First-principles data

At the HSE06-D3(BJ) on r²SCAN+rVV10 geometries level, a parallel bilayer of GaSe-type AlS on H-MoTe2 in AbA CaaC stacking (sites lettered from the bottom, anions in capitals, strained to a common lattice) (remark: not checked against measurements; sensitive to the layer spacing, which this method didn't relax) shows an energy relative to AbA BccB stacking of 12.79 meV per unit cell.